Calculated properties

Within PBEsol, RbAsCl4 (space group C2) is found to have a shear modulus (Hill average) of 1.73 GPa, a Young's modulus (Hill average) of 4.85 GPa, a Poisson's ratio (Hill average) of 0.402, a longitudinal speed of sound in a polycrystal of 2.006 km/s and a transverse speed of sound in a polycrystal of 0.812 km/s.
Within WC, Na2SnI4 (space group Cmmm) is found to have a shear modulus (Hill average) of 6.60 GPa, a Young's modulus (Hill average) of 16.52 GPa, a Poisson's ratio (Hill average) of 0.252, a longitudinal speed of sound in a polycrystal of 2.162 km/s and a transverse speed of sound in a polycrystal of 1.245 km/s.
TiVO4 (space group C2/m) was studied in CHGNet 0.3.0 (machine-learned potential), where its shear modulus (Hill average) equals 37.34 GPa, its Young's modulus (Hill average) equals 102.6 GPa, its Poisson's ratio (Hill average) equals 0.373, its longitudinal speed of sound in a polycrystal equals 7.062 km/s, its transverse speed of sound in a polycrystal equals 3.174 km/s and its elastic Debye temperature equals 463.6 K.
Within PET-MAD-S 1.6 (machine-learned potential), BeCd3SeTe3 (space group Amm2) is found to have a shear modulus (Hill average) of 17.28 GPa, a Young's modulus (Hill average) of 45.79 GPa, a Poisson's ratio (Hill average) of 0.325, a longitudinal speed of sound in a polycrystal of 3.460 km/s, a transverse speed of sound in a polycrystal of 1.762 km/s and an elastic Debye temperature of 188.9 K.
Within LDA+U, CsUF6 (space group R-3) (remark: doubtful) is found to have a shear modulus (Hill average) of 8.40 GPa, a Young's modulus (Hill average) of 22.32 GPa, an elastic constant C11 of 49.36 GPa, an elastic constant C12 of 17.30 GPa, an elastic constant C13 of 4.79 GPa and an elastic constant C33 of 45.39 GPa.
AlSiO3 (space group P-31m) was studied in SevenNet-l3i5+D3(BJ) (machine-learned potential), where its shear modulus (Hill average) equals 69.96 GPa, its Young's modulus (Hill average) equals 174.7 GPa, its elastic constant C11 equals 337.1 GPa, its elastic constant C12 equals 97.12 GPa, its elastic constant C13 equals 43.96 GPa and its elastic constant C33 equals 128.9 GPa.
Within LDA, Au5NiBi (space group P4/mmm) (remark: doubtful) is found to have a shear modulus (Hill average) of 27.00 GPa, a Young's modulus (Hill average) of 76.00 GPa and a Poisson's ratio (Hill average) of 0.408.
Within MACE-MPA-0 (machine-learned potential), Ti2MoCo6Al3 (space group P4/mmm) is found to have a shear modulus (Hill average) of 77.57 GPa, a Young's modulus (Hill average) of 204.2 GPa, an elastic constant C11 of 241.2 GPa, an elastic constant C12 of 138.3 GPa, an elastic constant C13 of 163.1 GPa and an elastic constant C33 of 260.6 GPa.
ZnGeO3 (space group R32) was studied in SevenNet-l3i5 (machine-learned potential), where its shear modulus (Hill average) equals 59.71 GPa, its Young's modulus (Hill average) equals 161.3 GPa, its elastic constant C11 equals 280.1 GPa, its elastic constant C12 equals 173.0 GPa, its elastic constant C13 equals 103.2 GPa and its elastic constant C33 equals 305.7 GPa.
PbGe4O9 (space group C2) was studied in PBEsol, where its shear modulus (Hill average) equals 44.14 GPa, its Young's modulus (Hill average) equals 117.2 GPa, its Poisson's ratio (Hill average) equals 0.328, its longitudinal speed of sound in a polycrystal equals 5.378 km/s and its transverse speed of sound in a polycrystal equals 2.719 km/s.
RbLiPbF6 (space group P312) was studied in PET-MAD-S 1.6 (machine-learned potential), where its shear modulus (Hill average) equals 12.07 GPa, its Young's modulus (Hill average) equals 31.42 GPa, its elastic constant C11 equals 46.00 GPa, its elastic constant C12 equals 20.71 GPa, its elastic constant C13 equals 16.46 GPa and its elastic constant C33 equals 39.83 GPa.
Within MACE-MPA-0 (machine-learned potential), Co3Ni2 (space group P4/mmm) is found to have a shear modulus (Hill average) of 113.5 GPa, a Young's modulus (Hill average) of 290.6 GPa, an elastic constant C11 of 402.7 GPa, an elastic constant C12 of 96.83 GPa, an elastic constant C13 of 163.6 GPa and an elastic constant C33 of 333.6 GPa.
Within MACE-MPA-0 (machine-learned potential), La2NiCd4Ge2 (space group I4/mmm) is found to have a shear modulus (Hill average) of 28.47 GPa, a Young's modulus (Hill average) of 71.92 GPa, an elastic constant C11 of 92.62 GPa, an elastic constant C12 of 37.94 GPa, an elastic constant C13 of 29.77 GPa and an elastic constant C33 of 77.90 GPa.
Ta2Ru3IrCo2 (space group Pmm2) was studied in SevenNet-0 (machine-learned potential), where its shear modulus (Hill average) equals 52.93 GPa, its Young's modulus (Hill average) equals 148.3 GPa, its Poisson's ratio (Hill average) equals 0.401, its longitudinal speed of sound in a polycrystal equals 4.724 km/s, its transverse speed of sound in a polycrystal equals 1.921 km/s and its elastic Debye temperature equals 267.9 K.
Within PET-OMat-S (machine-learned potential), TiCo3Ni2 (space group Amm2) is found to have a shear modulus (Hill average) of 65.80 GPa, a Young's modulus (Hill average) of 175.5 GPa, a Poisson's ratio (Hill average) of 0.334, a longitudinal speed of sound in a polycrystal of 5.648 km/s, a transverse speed of sound in a polycrystal of 2.821 km/s and an elastic Debye temperature of 418.1 K.
Lu4AsP3 (space group Pm-3m) was studied in r2SCAN, where its shear modulus (Hill average) equals 71.02 GPa, its Young's modulus (Hill average) equals 169.5 GPa, its elastic constant C11 equals 221.1 GPa, its elastic constant C12 equals 27.70 GPa, its elastic constant C44 equals 57.66 GPa and its Poisson's ratio (Hill average) equals 0.194.
Within MACE-MPA-0 (machine-learned potential), Fe2PtPd4Ni5 (space group Pm) is found to have a shear modulus (Hill average) of 73.71 GPa, a Young's modulus (Hill average) of 195.5 GPa, a Poisson's ratio (Hill average) of 0.326, a longitudinal speed of sound in a polycrystal of 5.148 km/s, a transverse speed of sound in a polycrystal of 2.617 km/s and an elastic Debye temperature of 369.6 K.
Hg2Zn3Se3Te2 (space group R3m) was studied in SevenNet-0 (machine-learned potential), where its shear modulus (Hill average) equals 13.39 GPa, its Young's modulus (Hill average) equals 36.40 GPa, its elastic constant C11 equals 62.35 GPa, its elastic constant C12 equals 32.66 GPa, its elastic constant C13 equals 31.29 GPa and its elastic constant C33 equals 73.35 GPa.
Within MACE-MPA-0 (machine-learned potential), SrPt4Sb6 (space group C2/c) is found to have a shear modulus (Hill average) of 30.39 GPa, a Young's modulus (Hill average) of 81.31 GPa, a Poisson's ratio (Hill average) of 0.338, a longitudinal speed of sound in a polycrystal of 3.590 km/s, a transverse speed of sound in a polycrystal of 1.776 km/s and an elastic Debye temperature of 202.9 K.
Within PBEsol, In3Al5As3Sb5 (space group R3m) is found to have a shear modulus (Hill average) of 26.09 GPa, a Young's modulus (Hill average) of 67.29 GPa, an elastic constant C11 of 90.89 GPa, an elastic constant C12 of 37.33 GPa, an elastic constant C13 of 30.18 GPa and an elastic constant C33 of 103.2 GPa.
CdPb4S3Se2 (space group I4/mmm) was studied in PBEsol, where its shear modulus (Hill average) equals 25.35 GPa, its Young's modulus (Hill average) equals 65.39 GPa, its elastic constant C11 equals 88.13 GPa, its elastic constant C12 equals 51.25 GPa and its elastic constant C13 equals 15.70 GPa.
Na2SnSeTe (space group P2_1/m) was studied in PET-OMat-S (machine-learned potential), where its shear modulus (Hill average) equals 7.20 GPa, its Young's modulus (Hill average) equals 18.18 GPa, its Poisson's ratio (Hill average) equals 0.262, its longitudinal speed of sound in a polycrystal equals 2.474 km/s, its transverse speed of sound in a polycrystal equals 1.405 km/s and its elastic Debye temperature equals 143.8 K.
Within PET-MAD-S 1.6 (machine-learned potential), GaAl2B2As5 (space group R3m) is found to have a shear modulus (Hill average) of 57.31 GPa, a Young's modulus (Hill average) of 140.5 GPa, an elastic constant C11 of 159.9 GPa, an elastic constant C12 of 43.46 GPa, an elastic constant C13 of 39.77 GPa and an elastic constant C33 of 208.1 GPa.
FeCo2Ga (space group Fm-3m) was studied in HSE06 (remark: doubtful: the cells may be in different spin or electronic states, so their differences needn't come from the stated change), where its shear modulus (Hill average) equals 65.13 GPa, its Young's modulus (Hill average) equals 160.2 GPa, its elastic constant C11 equals 141.8 GPa, its elastic constant C12 equals 77.12 GPa and its elastic constant C44 equals 103.8 GPa.